DFT results

[r2SCAN+SOC] ZrWGe4 (No. 3), +1% biaxial strain in the (001) plane: average DOS within approximately ±0.4 eV of the Fermi level = 0.338 states/eV per atom
[r²SCAN] PbSiGe2 (No. 46), Ima2 order: average DOS within approximately ±0.4 eV of the Fermi level = 0.111 states/eV per atom
[r²SCAN] AgIn (No. 166): average DOS within approximately ±0.4 eV of the Fermi level = 0.344 states/eV per atom
[PBE+D3(BJ)] VW2MoS8 (No. 187): average DOS within approximately ±0.4 eV of the Fermi level = 0.157 states/eV per atom, spin polarization P close to the Fermi level = -22.28 %, largest local spin magnetic moment μ_spin = 0.727 Bohr magnetons
[revTPSS] Hf3Ti2MoN6 (No. 6): average DOS within approximately ±0.4 eV of the Fermi level = 0.370 states/eV per atom
[r2SCAN+rVV10] NbW3Se8 (No. 187): average DOS within approximately ±0.4 eV of the Fermi level = 0.225 states/eV per atom
[GGA-PBEsol] Ru2CoIrSi8 (No. 166): average DOS within approximately ±0.4 eV of the Fermi level = 0.437 states/eV per atom
[RPBE] SnMoS4 (No. 74), at 1.5 GPa: average DOS within approximately ±0.4 eV of the Fermi level = 0.499 states/eV per atom